Simulation summary

We ran DFT-HSE06 on orthorhombic I (Cmce) and found that its calculated energy gap is 1.7 eV. Measurements on it find a band gap of 1.3 eV.

We ran DFT-HSE06 on monoclinic Al$_2$InAs$_3$ (Cc) and found that its calculated energy gap is 2.0 eV.

We ran DFT-HSE06 on trigonal MnLaSbO$_6$ (P312) and found that its calculated energy gap is 4.3 eV.

When monoclinic In$_2$Cu$_2$Se$_3$S (C2) is calculated with DFT-r2SCAN, the calculated energy gap is 0.1 eV. As measured, CuInS0.5Se1.5 (alloy, I-42d) has a band gap of 1.0 eV (film, spray pyrolysis).